{"formula": "orthorhombic dinickel silicide", "sg": "Pnma", "case": "Mg diffusion via vacancies, substitutional on the Ni site, paired with a Ni vacancy, b < a < c setting", "xc": "DFT-r2SCAN", "Bader charge of Mg (at the transition state) [e]": 1.62, "magnetic moment of Mg (at the transition state) [μB]": 0, "relaxation volume (at the transition state) [Å³]": 5.7, "shortest Mg-Ni distance (at the transition state) [Å]": 2.47, "shortest Mg-Si distance (at the transition state) [Å]": 2.53}
{"formula": "an extra Mg atom in amorphous TiB2", "case": "relaxed from the largest voids, mean over sites", "xc": "DFT-r2SCAN", "remark": "a learned potential made the glass", "Bader charge of Mg (at rest) [e]": 1.61, "Bader volume of Mg (at rest) [Å³]": 5.4, "magnetic moment of Mg (at rest) [μB]": 0, "distance from Mg to its nearest atom (at rest) [Å]": 2.27}